When Hf2IrGe (P21/m) is calculated with r2SCAN, the elastic modulus c<sub>11</sub> is 282 GPa, the elastic modulus c<sub>12</sub> is 126 GPa, the elastic modulus c<sub>13</sub> is 106 GPa, the elastic modulus c<sub>22</sub> is 225 GPa, the elastic modulus c<sub>23</sub> is 138 GPa and the elastic modulus c<sub>33</sub> is 179 GPa.
We ran r2SCAN on Ba2Mg3AgSn4 (P-4m2) and found that its ε<sub>2</sub>^inter(0.5 eV) is 51, its ε<sub>2</sub>^inter(0.75 eV) is 21, its ε<sub>2</sub>^inter(1 eV) is 11, its ε<sub>2</sub>^inter(1.25 eV) is 6.4, its ε<sub>2</sub>^inter(1.5 eV) is 7.8 and its ε<sub>2</sub>^inter(2 eV) is 14.
We ran r2SCAN on Ta<sub>3</sub>VMo<sub>8</sub> (Immm) and found that its elastic modulus c<sub>44</sub> is 98.6 GPa, its elastic modulus c<sub>55</sub> is 96.5 GPa and its elastic modulus c<sub>66</sub> is 150 GPa.
When La<sub>2</sub>Rh<sub>2</sub>Zn<sub>15</sub> (R-3m) is calculated with r2SCAN, the ε′(633 nm) is -9.0 and the imaginary part of the dielectric function at 633 nm is 19.